DFT results

When the reaction [CH3O3S]* + MoCl5 → Cl* + [CH3O3S]MoCl4 at a full inhibitor layer of methanesulfonic acid (bound by MeSO3H + OH* → CH3SO3* + H2O; 3.4 per nm²), less one molecule per cell, on amorphous SiO2 with 4.1 OH/nm² (1.45 nm² supercell) is calculated with r²SCAN+rVV10 (remark: not checked against measurements; one patch of a glass that a learned potential made; the slab has a lower form), the reaction energy (from the separated reactants to the adsorbed products) is -0.27 eV and the reaction energy (from the separated reactants to the separated products) is 0.31 eV.
We ran ωB97M-V//r²SCAN+rVV10 on the reaction Mo(CO)6 → Mo(CO)5* + CO at a full inhibitor layer of aniline (bound by aniline + OH* → C6H6N* + H2O; 4.5 per nm²), less one molecule per cell, on amorphous Al2O3 with 7.2 OH per nm² (1.11 nm² cell) (remark: not checked against measurements; one patch of a glass that a learned potential made; the slab has a lower form) and found that its reaction energy (from the separated reactants to the adsorbed products) is 1.66 eV and its reaction energy (from the separated reactants to the separated products) is 1.85 eV.
We ran RPBE//rev-vdW-DF2 on dissociation of adsorbed CH3I into CH3* and I* on Si-terminated CoSi2(111) (remark: not checked against measurements) and found that its reaction energy (each species adsorbed separately) is -1.41 eV.
We ran optB88-vdW//r²SCAN+rVV10 on the reaction Ru(tmm)(CO)3 → Ru(tmm)(CO)2* + CO (Ru(tmm)(CO)3 = tricarbonyl(trimethylenemethane)ruthenium) at a full inhibitor layer of acetic acid (bound by AcOH + OH* → C2H3O2* + H2O; 4.1 per nm²), less one molecule per cell, on amorphous TiO2 with 4.1 OH/nm² (1.46 nm² supercell) (remark: not checked against measurements; one patch of a glass that a learned potential made) and found that its reaction energy (from the separated reactants to the adsorbed products) is 0.34 eV and its reaction energy (from the separated reactants to the separated products) is 0.68 eV.
We ran RPBE//r²SCAN+rVV10 on the etch step *MoOF2 + *F → MoOF3(g) (the Mo is an adatom, and takes F from the terrace) on Mo(110) + 8.0 F nm⁻² (terrace) (1.12 nm² surface cell) (remark: not checked against measurements; the open-shell product is less sure) and found that its reaction energy (to the separated products) is 1.85 eV.
We ran optB88-vdW//rev-vdW-DF2 on the reaction Ni(tmeda)Cl* + Al(CH3)2Cl2* → Ni(tmeda)(CH3)Cl* + Al(CH3)Cl2* on Al/Ni-terminated NiAl(110) (tmeda: tetramethylethylenediamine) (remark: this method puts whole depositions too far uphill; a bond is so stretched that an adsorbate may be little more than its pieces) and found that its reaction energy (each species adsorbed separately) is 0.50 eV.
When the reaction Mo(CH3NCH2)(N(CH3)2)* → Mo(N(CH3)2)* + CH3NCH2* on Mo/N-terminated β-Mo2N(001) is calculated with rev-vdW-DF2 (remark: this method puts whole depositions too far uphill), the reaction energy (each species adsorbed separately) is 0.60 eV.
When the reaction [C4H9S]* + WCl5 → Cl* + [C4H9S]WCl4 at a full inhibitor layer of butanethiol (bound by BuSH → C4H9S* + ½ H2; 5.6 per nm²) on clean TiN (100) facet (1.78 nm² supercell) is calculated with optB88-vdW//r²SCAN+rVV10 (remark: not checked against measurements; in the adsorbed product the ligand only bridges to the surface; other bonds change too; the reference layer relaxed to a lower form), the reaction energy (from the separated reactants to the adsorbed products) is 0.37 eV.
We ran RPBE//rev-vdW-DF2 on Al(N(CH3)2)2 + IrCl(CO)3 → Al(N(CH3)2)2Cl + Ir(CO)3 (all species adsorbed, IrAl(110), Al/Ir termination) (remark: this method puts whole depositions too far uphill) and found that its reaction energy (each species adsorbed separately) is -1.03 eV.
When the reaction Si-N + H2 → Si-H + H-N of one molecule with one Si-N bond in non-crystalline Si3N4 (lowest identified by screening such bonds) is calculated with r²SCAN on r²SCAN+rVV10 geometries (remark: the same calculation in r2SCAN+rVV10 missed its lab check on reaction energies; a learned potential made the glass; the attacked bond doesn't fully break), the reaction energy (from the free gas and the empty glass, negative if favourable) is -0.26 eV.
When the reaction of adsorbed TiHI3 with adsorbed H to give adsorbed TiI3 and adsorbed H2 on Al-terminated γ-TiAl(110) is calculated with optB88-vdW//rev-vdW-DF2 (remark: this method puts whole depositions too far uphill), the reaction energy (each species adsorbed separately) is 0.99 eV.
When Al(C2H5)Cl2(a) → AlCl2(a) + C2H5(a) at the Al-terminated Al3Ti(110) surface is calculated with RPBE//rev-vdW-DF2 (remark: this method puts whole depositions too far uphill), the reaction energy (each species adsorbed separately) is 0.20 eV.
When the reaction Al(CH3CH(CH2)CH3)2(Cp)* → Al(CH3CH(CH2)CH3)2* + (Cp)* on Al/Co-terminated CoAl(110) is calculated with r²SCAN+rVV10//rev-vdW-DF2 (remark: this method puts whole depositions too far uphill; the slab's lower magnetic state isn't used), the reaction energy (each species adsorbed separately) is -0.01 eV.
When the surface reaction CH2C_ads → CHC_ads + H_ads on single-crystal Ir(211) is calculated with RPBE//rev-vdW-DF2 (remark: not checked against measurements), the reaction energy (each species adsorbed separately) is -0.38 eV.
We ran HSE06-D3(BJ)//r²SCAN+rVV10 with a ωB97M-V cluster correction on the reaction CH3* + H* → CH4(g) (recombinative desorption) at two bonded surface atoms (Si-CH3 and Ge-H) on Si(110) surface with all other surface sites capped by H (1.25 nm² surface cell) (remark: not checked against measurements) and found that its reaction energy (to the separated products) is 1.61 eV, its reaction energy (to the adsorbed products, before desorption) is 1.42 eV and its desorption energy of the gaseous product is 0.20 eV.
When the reaction CH2C* → CH2* + C* on Si-terminated hexagonal MoSi2(10-11) is calculated with optB88-vdW//rev-vdW-DF2 (remark: not checked against measurements), the reaction energy (each species adsorbed separately) is 0.08 eV.
When the reaction SiHN(C(CH3)(NCH3))(CH3)* → SiN(C(CH3)(NCH3))(CH3)* + H* on Ni(111) is calculated with optB88-vdW//rev-vdW-DF2 (remark: not checked against measurements), the reaction energy (each species adsorbed separately) is -0.28 eV.
We ran r²SCAN+rVV10//rev-vdW-DF2 on the reaction RuCl2(CO)3* + Si(CH3)3* → RuCl(CO)3* + SiCl(CH3)3* on Ru(0001) (remark: this method puts whole depositions too far uphill) and found that its reaction energy (each species adsorbed separately) is 0.44 eV.
When the surface reaction CHCHCHCHC_ads → CHCCHCHC_ads + H_ads on single-crystal W(110) is calculated with RPBE//rev-vdW-DF2 (remark: not checked against measurements), the reaction energy (each species adsorbed separately) is -0.81 eV.
We ran RPBE//rev-vdW-DF2 on the reaction Rh(cod)(Cp)* → Rh(cyclo[CCHCHCHCH])(cod)* + H* on Rh(211) (cod: 1,5-cyclooctadiene) (remark: this method puts whole depositions too far uphill) and found that its reaction energy (each species adsorbed separately) is -1.47 eV.
When the reaction CHOH* → HCO* + H* on Ni/Si-terminated NiSi(111) is calculated with optB88-vdW//rev-vdW-DF2 (remark: not checked against measurements), the reaction energy (each species adsorbed separately) is -1.26 eV.
When the step in which adsorbed Al(C2H5)2 and adsorbed RuF5 react to give adsorbed Al(C2H5)2F and adsorbed RuF4 on Al-terminated RuAl(100) is calculated with RPBE//rev-vdW-DF2 (remark: this method puts whole depositions too far uphill), the reaction energy (each species adsorbed separately) is -2.44 eV.
When dissociation of adsorbed SiClF2 into SiClF* and F* on Si-terminated Mo5Si3(110) is calculated with optB88-vdW//rev-vdW-DF2 (remark: not checked against measurements), the reaction energy (each species adsorbed separately) is 0.13 eV.
We ran HSE06-D3(BJ)//r²SCAN+rVV10 on the ligand transfer F* + Hacac → acac* + HF, which hands acac to the added Zr atom (originally bonded to 6 F) on β-ZrF4(100) with one added ZrF4 unit (1.54 nm² cell) (remark: not checked against measurements; a surface atom is also pulled from its site) and found that its reaction energy (from the separated reactants to the separated products) is -0.75 eV, its reaction energy (from the separated reactants to the adsorbed products, before desorption) is -1.34 eV and its desorption energy of the gaseous product is 0.59 eV.